Simulation summary

ordered Na0.5Li1.5MoTcO6 (space group #201)
functional: r2SCAN meta-GGA
bulk modulus K: 156 GPa

GeRu2O5 (space group #15)
functional: r2SCAN meta-GGA
largest site-resolved magnetic moment: 0.63 μB
saturation magnetisation μ_0M_s: 0.28 T

OsSbSe (space group #4)
functional: G0W0@r²SCAN (with r²SCAN's spin-orbit coupling added)
calculated minimum direct band gap (G0W0+SOC): 1.43 eV
calculated G0W0+SOC direct–fundamental gap difference: 0.19 eV

GeSi2N4 (space group #148)
functional: r²SCAN+rVV10
E_form: -1.0 eV/atom

Ir3U2Si (space group #194)
functional: r2SCAN meta-GGA
volume: 17 Å3/atom

Zr2Ba3O6 (space group #139)
functional: r2SCAN meta-GGA
bulk modulus K: 99 GPa

Be2Cd3O5 (space group #14)
functional: r2SCAN meta-GGA
D_calc: 6.76 g/cm3
energy above the convex hull of competing phases: 33 meV atom⁻¹
cohesive energy per atom: 4.41 eV/atom

ordered Hf0.5Zr1.5Re3Zn (space group #156)
functional: r²SCAN, Reuss's bound at 300 K
Reuss bulk modulus K_R at 300 K (r2SCAN): 218.6 GPa